First-principles data

1. AlLa2O6Y (space group #187): AM05 (remark: doubtful) hole effective mass (harmonic mean over directions) 2.401 m₀
2. O4SiTi (space group #3), +1.2% biaxial strain parallel to (001): revTPSS (remark: doubtful) hole effective mass (harmonic mean over directions) 2.056 m₀
3. Zn4S3O (space group P3m1), -1% biaxial strain in the (0001) plane: GGA-PBEsol volume per atom 17.0 Å^3/atom
4. ordered W0.5Mo0.5SSe (space group #156): PBE+D3(BJ) volume per atom 18.5 Å^3/atom
5. HgSbSe2 (space group #166): PET-OMat-S (machine-learned potential) volume per atom 26.5 Å^3/atom
6. hexagonal FeSe: PET-OMat-S (machine-learned potential) bulk modulus B_0 103 GPa; vs measured: FeSe (P4/nmm): bulk modulus = 31 GPa (high-resolution neutron powder diffraction)
7. C5TaTi4 (space group #166), +1.5% biaxial strain parallel to (0001): r2SCAN+rVV10 density of states N(E) averaged over approximately E_F ± 0.2 eV 0.205 states/eV per atom, strain energy 8.721 meV/atom, average in-plane normal stress (+ tensile, − compressive) 8.958 GPa
8. BrCs3I2 (space group #123): LAK theoretical lowest direct band-gap energy E_dir 4.555 eV
9. CuZnO2 (space group P3m1): GGA-PBE formation energy per atom -0.86 eV atom⁻¹
10. ordered W0.5Mo0.5Ge0.5Si1.5 (space group #38), uniaxial strain ∥ [001]: -2.25%, transverse dimensions constant: GGA-PBE strain energy 10.99 meV/atom, uniaxial stress (+ tensile, − compressive) -11.61 GPa
11. WSe2, sheet, +2% biaxial strain in its plane: GGA-PBEsol theoretical bandgap energy 1.44 eV
12. Cl3Mn2N3Y2 (space group #187): r²SCAN density of states N(E) averaged over approximately E_F ± 0.2 eV 0.135 states/eV per atom, maximum local spin moment 3.970 μ_B
13. ZrMoP (space group P-62m), -1.6% biaxial strain in the (0001) plane: GGA-PBEsol volume per atom 15.3 Å^3/atom
14. AlAs3GaIn (space group #8): GGA-PBE calculated density 4.741 g/cm³, average nearest-neighbour interatomic distance 2.511 Å, cell parameter a 13.79 Å, cell parameter along the b axis 4.157 Å, c 5.893 Å, angle between the a and c axes of the conventional cell 115.3 °
15. W3MoC4 (space group Amm2), +1.5% uniaxial strain along [100]: GGA-PBE longest W–neighbour distance in the first coordination sphere 2.216 Å, mean transverse strain ε_trans -0.314 %
16. BN (space group #216), uniaxially strained by -1.2% along [110]: MACE-MPA-0+D3(BJ) (machine-learned potential) lowest zone-centre optic mode frequency (negative when imaginary) 977.9 cm-1
17. B2NP (space group #156): GGA-PBE calculated density 3.124 g/cm³, average nearest-neighbour interatomic distance 1.700 Å, cell parameter a 2.897 Å, c 4.871 Å, average distance from the B site to its first coordination shell 1.709 Å
18. MoNi (space group #123), +0.8% biaxial strain parallel to (001): DFT-LDA lowest zone-centre optic mode frequency (negative when imaginary) 183.2 cm-1
19. ZnPt2In3 (space group R3m), on the lattice of MgPt2In3: WC density of states N(E) averaged over approximately E_F ± 0.2 eV 0.424 states/eV per atom
20. Co2FeNi (space group #187): EAM (force field) lowest zone-centre optic mode frequency (negative when imaginary) 84.64 cm-1
21. CGe3 (space group #115): GGA-PBE (remark: without LO-TO splitting) top zone-centre optical mode 540 cm-1
22. Ca2IrMnO6 (space group #14): PBE+U maximum local spin moment 4.110 μ_B
23. Cu2Ni (space group #139), -0.8% biaxial strain parallel to (001): GGA-PBE (remark: without LO-TO splitting) top zone-centre optical mode 243 cm-1
24. Ti2Cl3I3 (space group Pm), +2.25% uniaxial strain along [010]: PBE+D3(BJ) volume per atom 29.9 Å^3/atom